First-principles data

crystal	method	remark	thermochemical threshold energy at 0 K [eV]
gas-phase ion-pair formation e⁻ + SnCl2(OEt) → SnCl2⁻ + OEt⁺ (rearranged) + e⁻	B2GP-PLYP-D3(BJ)//ωB97X-D3(BJ)	not checked against measurements	6.04
gas-phase dissociative ionization e⁻ + ZnMe(OCH2CF3) → ZnMe⁺ + OCH2CF3 + 2 e⁻	r2SCAN-D4//ωB97X-D3(BJ)	not checked against measurements	11.26
dissociative attachment process e + ZnH(CF3) → H + Zn(CF3)⁻ in the gas phase	CCSD(T)//ωB97X-D3(BJ)	not checked against measurements	1.58
ZrCl3(CO)⁺ + Cl + 2e⁻ channel in electron ionization of gaseous ZrCl4(CO)	r2SCAN-D4//ωB97X-D3(BJ)	not checked against measurements	11.75
process e⁻ + Si(NSi2H6) → Si⁻ + NSi2H6 (DEA, gas phase)	PBE0-D3(BJ)//ωB97X-D3(BJ)	not checked against measurements	3.00
the gas-phase dissociative electron attachment e⁻ + CHF2I → CHF2 + I⁻	CCSD(T)//ωB97X-D3(BJ)	not checked against measurements	-0.74
ion-pair production in the gas phase (e + Mo(CO)4(PH3) → CO⁺ + Mo(CO)3(PH3)⁻ + e)	r2SCAN-D4//ωB97X-D3(BJ)	not checked against measurements	14.27
formation of the PCl⁺/H⁻ ion pair in electron collisions with free PHCl molecules	ωB97M-V//ωB97X-D3(BJ)	not checked against measurements	11.35